Within RPA@PBEsol//r2SCAN+rVV10, AlCl3 adsorbed on bare anatase TiO2(101) (coverage 0.86 per nm², intact) (remark: not checked against measurements; counts from the monomer, though the vapour can be largely dimers) is found to have a binding energy to the surface (negative if bound) of -2.42 eV. Within RPBE, HF adsorbed on bare Ru(10-10) (coverage 1.09 per nm², intact) (remark: the same calculation in r2SCAN+rVV10 missed its lab check) is found to have a binding energy to the surface (negative if bound) of -0.14 eV. Within RPBE//rev-vdW-DF2, I2(ads) on Si-terminated MoSi2(112), tetragonal phase (remark: the same calculation in rev-vdW-DF2 missed its lab check) is found to have a ΔE_ads (negative for stable adsorption) of -0.79 eV and a formation energy referenced to gas-phase HI and H2 of -0.72 eV. InCl3 on F-terminated monoclinic HfO2(-111), 18.3 F per nm² (coverage 0.76 per nm², intact) was studied in rev-vdW-DF2//r2SCAN+rVV10 (remark: not checked against measurements; partly dissociated, with a bond stretched by over 18%; counts from the monomer, though the vapour can be largely dimers; the surface is metastable, as it has a lower form; a bond of the surface opens), where its binding energy to the surface (negative if bound) equals -0.78 eV. SiH3 adsorbed on bare TiN(100) (coverage 0.86 per nm², intact) was studied in RPBE (remark: the same calculation in r2SCAN+rVV10 missed its lab check), where its binding energy to the surface (negative if bound) equals -1.51 eV. Within optB88-vdW//rev-vdW-DF2, HMe-amd adsorbed on Al/Sc-terminated Al3Sc(111) (HMe-amd: N,N'-dimethylacetamidine) (remark: the same calculation in rev-vdW-DF2 missed its lab check) is found to have a ΔE_ads (negative for stable adsorption) of -1.80 eV and a ΔE_form with CH4, NH3 and H2 gases as the energy reference of 2.69 eV. Within r2SCAN+rVV10, AlH3(NEtMe2) adsorbed on hydroxylated α-Al2O3(0001), with 15.3 bridging OH per nm² (coverage 0.73 per nm², intact) (remark: not checked against measurements) is found to have a binding energy to the surface (negative if bound) of -1.15 eV. an atom of fluorine adsorbed on NH2- and H-functionalized Si(100)-2×1 (one of each on every dimer, NH2 groups aligned on the same side of the row) (coverage 0.85 per nm²) was studied in r2SCAN+rVV10 (remark: not checked against measurements; a bond of the surface opens), where its binding energy to the surface (negative if bound) equals -3.98 eV and its adsorption energy per half F2 molecule consumed, free F2 as reference equals -3.12 eV. Within rev-vdW-DF2, Al(CH3)3 adsorbed on the Al/Ni-terminated (110) surface of NiAl at an acetylacetonate precoverage of 1.2 nm⁻² (1.64 nm² cell, acac: acetylacetonate) (remark: this method missed its lab check on clean surfaces) is found to have a ΔE_ads (negative for stable adsorption) of -1.01 eV. MnCp2 adsorbed on α-cristobalite SiO2(101) with 4.9 single silanols per nm² (coverage 0.61 per nm², intact) was studied in HSE06-D3//r2SCAN+rVV10 (remark: the same calculation in r2SCAN+rVV10 missed its lab check), where its binding energy to the surface (negative if bound) equals -0.98 eV. thiophene adsorbed on β-Si3N4(0001) with 6.0 F and 6.0 NH per nm² (coverage 0.67 per nm², intact) was studied in ωB97M-V//r2SCAN+rVV10 (remark: not checked against measurements), where its binding energy to the surface (negative if bound) equals -0.52 eV. Within r2SCAN+rVV10//rev-vdW-DF2, SiBr(CH3)3 on Mo(110) (remark: the same calculation in rev-vdW-DF2 missed its lab check) is found to have a ΔE_ads (negative for stable adsorption) of -0.94 eV and an E_form using CH4, SiH4, HBr and H2 gases as references of -1.26 eV. MeOH adsorbed on hydroxylated wurtzite ZnO(10-10), with 3.0 terminal OH, 3.0 bridging OH and 3.0 H2O per nm² (coverage 0.75 per nm², intact) was studied in ωB97M-V//r2SCAN+rVV10 (remark: not checked against measurements), where its binding energy to the surface (negative if bound) equals -0.63 eV. NH3 adsorbed on bare Pd(111) (coverage 0.95 per nm², intact) was studied in RPA@PBEsol//r2SCAN+rVV10 (remark: this method missed its lab check), where its binding energy to the surface (negative if bound) equals -0.89 eV. Within rev-vdW-DF2//r2SCAN+rVV10, Mo(CO)6 on amorphous InGaZnO4 with 6.9 OH/nm² (coverage 0.86 per nm², intact) (remark: not checked against measurements; one small patch, and a learned potential made the glass; the surface is metastable, as it has a lower form) is found to have a binding energy to the surface (negative if bound) of -0.56 eV. MeSO3H adsorbed on bare Cu(111) (coverage 1.14 per nm², intact) was studied in r2SCAN+rVV10 (remark: this method missed its lab check), where its binding energy to the surface (negative if bound) equals -0.71 eV. Within ωB97M-V//r2SCAN+rVV10, EtCOOH adsorbed on diamond(100)-(2×1), with one H on each dimer atom (coverage 0.99 per nm², intact) (remark: not checked against measurements) is found to have a binding energy to the surface (negative if bound) of -0.44 eV. Within rev-vdW-DF2, SiF(CH3)3 on W(110) (remark: this method missed its lab check) is found to have a ΔE_ads (negative for stable adsorption) of -0.54 eV and an E_form using CH4, SiH4, HF and H2 gases as references of -1.24 eV. Within r2SCAN+rVV10, ZrCp(NMe2)3 adsorbed on bare InP(110) (coverage 0.68 per nm², intact) (remark: this method missed its lab check) is found to have a binding energy to the surface (negative if bound) of -1.52 eV. Within RPBE//rev-vdW-DF2, Ru(dmbd)(CO)3 adsorbed on Ru/Si-terminated CsCl-type RuSi(110) precovered with 1.2 dmbd per nm² (1.7 nm² cell, dmbd: 2,3-dimethylbutadiene) (remark: the same calculation in rev-vdW-DF2 missed its lab check on clean surfaces) is found to have a ΔE_ads (negative for stable adsorption) of 0.34 eV and a change in adsorption energy relative to the clean surface (positive = weaker binding) of -0.21 eV. SiMe3Cl adsorbed on a free monolayer of MoS2 (coverage 0.72 per nm², intact) was studied in rev-vdW-DF2//r2SCAN+rVV10 (remark: not checked against measurements), where its binding energy to the surface (negative if bound) equals -0.37 eV. Within r2SCAN+rVV10, atomic H on the bare rutile GeO2(110) surface (coverage 0.93 per nm²) (remark: not checked against measurements; a self-trapped state could be lower; the gap nearly closes, so it's sensitive to the cell and method; depends on the slab's thickness) is found to have a binding energy to the surface (negative if bound) of -2.60 eV and an adsorption energy per half H2 molecule consumed, free H2 as reference of -0.26 eV. MoOCl4 adsorbed on bare α-MoO3(010) (coverage 0.77 per nm², intact) was studied in r2SCAN+rVV10 (remark: not checked against measurements), where its binding energy to the surface (negative if bound) equals -0.75 eV. Within HSE06-D3//r2SCAN+rVV10, SiH2(NEt2)2 adsorbed on Si0.5Ge0.5(100)-(2×1), with one H on each dimer atom (coverage 0.41 per nm², intact) (remark: not checked against measurements; one random arrangement of the alloy) is found to have a binding energy to the surface (negative if bound) of -0.79 eV.